{"formula": "BeZnGe2N4", "sg": "Ama2", "xc": "HSE06", "remark": "doubtful: two programs disagree under PBEsol", "E_form [eV per atom]": -0.4}
{"formula": "CaCs2Cl2I2", "sg": "#139", "xc": "PBEsol", "E_form [eV per atom]": -2.1}
{"formula": "Zn3Zr2Hf", "sg": "#123", "xc": "vdW-DF-C09", "remark": "doubtful: it includes the strain energy of another functional's geometry", "E_form [eV per atom]": -0.2}
{"formula": "MoW2ZrSe3S5", "sg": "#6", "xc": "HSE06+D3(BJ)", "remark": "doubtful: it includes the strain energy of another functional's geometry", "E_form [eV per atom]": -0.9}
{"formula": "Fr2PoCl4Br2", "sg": "#139", "xc": "MS1", "remark": "doubtful: it includes the strain energy of another functional's geometry", "E_form [eV per atom]": -1.4}
{"formula": "Si4Se3S", "sg": "C2", "xc": "LDA", "remark": "doubtful: it relaxed to a cell whose proportions differ from the given one's by over 8%", "E_form [eV per atom]": -0.3}
{"formula": "V5Se2S2", "sg": "C2/m", "xc": "PET-OMat-S (machine-learned potential)", "E_form [eV per atom]": -0.8}
{"formula": "CaLa4Te5", "sg": "I4/mmm", "xc": "r²SCAN", "E_form [eV per atom]": -1.8}